{"formula": "4H-SiC/a-Ga0.9B0.1O1.5 interface", "xc": "r²SCAN with hybrid band edges", "remark": "a learned potential made the glass", "hole barrier [eV]": 2.769}
{"formula": "InxGa1−xAs (x = 0.1875)/GaAs heterostructure, pseudomorphic on Al0.25Ga0.75As(001)", "xc": "HSE06 + SOC", "electron barrier from the first layer into the second [eV]": 0.192, "hole barrier from the first layer into the second [eV]": 0.071, "theoretical first layer's gap [eV]": 1.031, "theoretical second layer's gap [eV]": 1.295}
{"formula": "cubic HfO2(110)/cubic InAs(110) interface", "xc": "r²SCAN+rVV10", "work of separation [J/m²]": 0.93, "shortest distance across [Å]": 2.03, "interface dipole [eV]": -1.31}
{"formula": "Ta2Co/GaP(001) Schottky contact", "xc": "DFT (r2SCAN)", "interface energy [J/m²]": 0.63}
{"formula": "TiS2–1L BiOI interface", "xc": "r²SCAN+rVV10 with HSE06 band edges", "remark": "this method failed a lab check: a barrier's change between two contacts, against spectra", "hole barrier [eV]": 1.026}
{"formula": "β-AlGaO3/β-AlInxGa1−xO3 (x = 0.25) heterostructure, pseudomorphic on β-Ga2O3(001)", "xc": "a dielectric-dependent hybrid + SOC", "remark": "this method failed a lab check: barrier for holes", "hole barrier from the first layer into the second [eV]": 0.039}
{"formula": "cubic TaIr3(100)/rhombohedral Ti8C5(01-12) interface", "xc": "r²SCAN+rVV10", "work of separation [J/m²]": 4.70, "shortest distance across [Å]": 2.07, "contact potential [eV]": 1.33}
{"formula": "MoIr/Ga2AsSb(001) Schottky contact", "xc": "r²SCAN with HSE06 band edges", "remark": "this method failed its lab check", "electron barrier [eV]": 0.18, "hole barrier [eV]": 0.23}